Computed values

| Compound | Symmetry | System | observed | Theory | Remark | Result |
|---|---|---|---|---|---|---|
| hexagonal MoTaS4 | P-6m2, hexagonal | point defect W_Mo, 1 of 4 replaced | - | PBE+D3(BJ) | - | near-Fermi-level density of states (DOS, window half-width ≈ 0.4 eV) 0.330 states/eV per atom |
| GeSb2Te4 | R3m | neutral Te interstitial, 28-atom cell | - | rev-vdW-DF2 | - | calculated energy gap between occupied and unoccupied states 0.000 eV |
| trigonal V3CN2 | P-3m1, trigonal | neutral point defect Vac_C, 24-atom simulation cell, with respect to the elemental phases | - | DFT (LDA) | doubtful: it includes the strain energy of another functional's geometry | formation energy E_f 0.28 eV |
| GaAs | - | - | band gap = 1.43 eV (sphalerite, at Γ) | vdW-DF-cx | - | calculated energy band gap 0.27 eV |
| rhombohedral InBP2 (11-20) surface | R3m, rhombohedral | film thickness 5.4 Å | - | r²SCAN+rVV10 | - | calculated minimum direct energy gap 0.466 eV |
| cubic K3CsIBr3 | Pm-3m, cubic | neutral point defect V_K, 32-atom simulation cell, with respect to the elemental phases | - | PET-OMat-S (machine-learned potential) | - | formation energy E_f 2.70 eV |
| cubic CuCs2F6 | Fm-3m, cubic | point defect Rb_Cs, x_Rb = 25% | - | PBE+U | doubtful: the average over energy may be far from the value at the Fermi level itself, and can even change the other way | near-Fermi-level density of states (DOS, window half-width ≈ 0.4 eV) 0.454 states/eV per atom; spin polarization near the Fermi level 60.75 % |
| cubic Zn4Te3S | P-43m, cubic | - | - | DFT-PBEsol | doubtful | ε(0) 11.4 |
| Mg3CdZn2O6 | Cm | neutral Mg-on-Zn antisite (site 2 of 2), 36-atom cell, from the pure elements | - | MACE-MPA-0 (machine-learned potential) | - | formation energy E_f -2.36 eV |
| orthorhombic InScN2 (010) surface | Pmmn, orthorhombic | film thickness 9.2 Å | - | DFT-r2SCAN | - | surface energy 1.10 J m⁻² |
| trigonal Al2Hf4CN | P-3m1, trigonal | neutral point defect V_N, simulation box of 32 atoms | - | DFT-PBEsol | - | mean outward NN displacement Δr around the defect 0.043 Å; maximum atomic displacement in the host lattice 0.047 Å |
| TiMgO3 | - | 2D slab | - | DFT-HSE06 | - | electron affinity χ 1.14 eV |